## Mg3HgTe4 (#215)
GGA-PBEsol results
E_form: -0.64 eV atom⁻¹

## AgInGa (#46)
r2SCAN meta-GGA results
E_form: 0.04 eV atom⁻¹

## BaSrAsBr (#160)
DFT-LDA results
E_form: -1.70 eV atom⁻¹

## Pd3Al2 (I4/mmm)
LAK results
remark: doubtful: it includes the strain energy of another functional's geometry
E_form: -0.73 eV atom⁻¹

## CrMo3Ru2 (#166)
RPA@r2SCAN results
E_form: 0.31 eV atom⁻¹

## In5GaAs2P4 (#5)
r2SCAN meta-GGA results
E_form: -0.39 eV atom⁻¹

## Sc4Se3O4 (Amm2)
HSE06 hybrid DFT results
E_form: -2.82 eV atom⁻¹

## Ag2CdSnS4 (#121)
PET-MAD-S 1.6+D3(BJ) (machine-learned potential) results
E_form: -0.50 eV atom⁻¹
observed: Ag2CdSnS4 (phase not stated): formation enthalpy -383.3 kJ/mol (298 K)